Compound & Space group & Case & Functional & Remark & Substitution energy [eV] \\
\hline
CaPtAl4 & P21/m & Zn substituting for Al (4-fold site), 1 in 16 & r²SCAN & - & 0.57 \\
1T-VS2 & - & substitutional W impurity at the vanadium site (W_{V}), 1 out of 9 & LDA & doubtful: it includes the strain energy of another functional's geometry & 0.70 \\